DFT results

According to band alignment (HSE06, as a correction to r2SCAN+rVV10), a (11-1) slab of ordered ZnSiAs0.5P1.5 (space group C2) (remark: about 0.5 eV more on a face of like energy) has a conduction-band discontinuity with respect to CdTe (HSE06 hybrid functional, lowest-energy surface) of 0.29 eV.

At the band alignment (HSE06, as a correction to r2SCAN+rVV10) level, a (100) slab of perovskite lanthanum indate (remark: about 0.4 eV more on a face of like energy) shows a conduction-band discontinuity with respect to CdTe (HSE06 hybrid functional, lowest-energy surface) of 1.83 eV.

According to band alignment (HSE06, as a correction to r2SCAN+rVV10), a (11-20) slab of Sr3WO6 (tristrontium tungstate) (space group R-3) (remark: from the mean of two faces 0.7 eV apart; about 0.3 eV more on a face of like energy) has a conduction-band discontinuity with respect to CdTe (HSE06 hybrid functional, lowest-energy surface) of 3.43 eV.